Q: What does PET-OMAD-S (machine-learned potential) give for cubic TiIr₂Al (space group Fm3̄m)?
A: The lowest optical phonon frequency at Γ (imaginary shown as negative) is 131.6 cm-1.

Task: estimate the PBEsol result for tetragonal Sc₂S (space group P4/nmm).
Answer: lowest optical phonon frequency at Γ (imaginary shown as negative) 96.64 cm-1

Q: What does r2SCAN give for monoclinic YScGa₂N₄ (space group C2/m) (at the lattice parameters of YScIn₂N₄)?
A: The lowest optical phonon frequency at Γ (imaginary shown as negative) is -94.65 cm-1, the average high-frequency dielectric constant is 8.884 and the mean long-wavelength refractive index is 2.981.

Task: estimate the PBEsol result for MgLuNS (space group P4/mmm) (on the lattice of MgScNS).
Answer: lowest optical phonon frequency at Γ (imaginary shown as negative) -204.8 cm-1

Q: What does r2SCAN give for zinc-blende BeS ((001) biaxial strain, ε = +3%)?
A: The lowest optical phonon frequency at Γ (imaginary shown as negative) is 523.8 cm-1.

Q: What does PET-OMat-S (machine-learned potential) give for rhombohedral ZnGePAs (space group R3m) (P = 4 GPa)?
A: The lowest optical phonon frequency at Γ (imaginary shown as negative) is 59.40 cm-1.

Q: What does PBEsol give for Ir2FeNi (space group I-4m2)?
A: The lowest optical phonon frequency at Γ (imaginary shown as negative) is 132.8 cm-1.

Q: What does PET-OMat-S+D3(BJ) (machine-learned potential) give for tetragonal CsBaP (space group P4/nmm)?
A: The lowest optical phonon frequency at Γ (imaginary shown as negative) is 27.73 cm-1.

Q: What does r2SCAN give for hexagonal BaLiSn (space group P6₃/mmc) (remark: doubtful: it relaxed to a cell whose proportions differ from the given one's by over 8%)?
A: The lowest optical phonon frequency at Γ (imaginary shown as negative) is 36.30 cm-1.

Q: What does HSE06 give for monoclinic GeSi₇ (space group Cm) ((001) biaxial strain, ε = -2.4%)?
A: The lowest optical phonon frequency at Γ (imaginary shown as negative) is 91.91 cm-1.

Q: What does MACE-MPA-0 (machine-learned potential) give for orthorhombic LaZr₂CoIr (space group Cmcm)?
A: The lowest optical phonon frequency at Γ (imaginary shown as negative) is 24.27 cm-1.

Task: estimate the PBEsol result for cubic MnNi₇ (space group Fm3̄m).
Answer: lowest optical phonon frequency at Γ (imaginary shown as negative) 145.6 cm-1